DFT results

Calculations on a surface Pd atom (bonded to 9 Pd, and to F of the adsorbate; level with the adsorbate-free surface's top heavy atom; one of 6 alike) beside reacted XeF2 (split into Xe (on Pd) and 2 × F (on Pd)) on bare Pd(111) (coverage 0.95 per nm²) with r²SCAN+rVV10 (remark: other products may be lower) yield a shortest Pd–Pd bond length of 2.67 angstrom, a length of the longest palladium–palladium bond of 2.85 angstrom and a d(Pd–F_ads) of 2.21 angstrom.